Computed values

## WAlKO5 (P21/m)
r²SCAN results
enthalpy of formation: -2.61 eV/atom

## CsP2 (P21/m)
GGA-PBEsol results
enthalpy of formation: -0.39 eV/atom

## B2 AuY
r²SCAN results
enthalpy of formation: -0.92 eV/atom

## Li5ON (R3m)
HSE06+D3 results
enthalpy of formation: -1.07 eV/atom

## NaAuI2 (Pmmn)
HSE results
enthalpy of formation: -0.73 eV/atom

## LiSi2N3 (Cmc21)
BEEF-vdW results
enthalpy of formation: -1.11 eV/atom

## Te3I2 (C2/m)
optB86b-vdW results
enthalpy of formation: 0.01 eV/atom

## Cd3Ca2 (P4/mbm)
GGA-PBE results
enthalpy of formation: -0.29 eV/atom

## AuCdCsSe2 (Cmme)
r²SCAN+rVV10 results
enthalpy of formation: -0.84 eV/atom

## La2YS4 (I-42d)
r²SCAN results
enthalpy of formation: -2.39 eV/atom

## Pd2LuLi (P4/mmm)
r²SCAN results
enthalpy of formation: -0.73 eV/atom

## trisodium phosphate (Pnma)
r²SCAN results
enthalpy of formation: -2.36 eV/atom
expt.: Na3PO4 (P-421c): formation enthalpy = -457 kcal/mol (298 K)

## hexagonal Na3Sb (P63/mmc)
r²SCAN results
enthalpy of formation: -0.58 eV/atom
expt.: formation enthalpy = -227 kJ/mol (hexagonal, 298 K)

## Li2ZnAl2O5 (P21)
r²SCAN results
enthalpy of formation: -2.67 eV/atom

## copper monotelluride (R-3m)
r²SCAN+rVV10 results
enthalpy of formation: -0.06 eV/atom
expt.: CuTe (Pmmn): formation enthalpy = -6 kcal/mol (298 K)

## RhThSi3 (I4mm)
r²SCAN results
enthalpy of formation: -0.83 eV/atom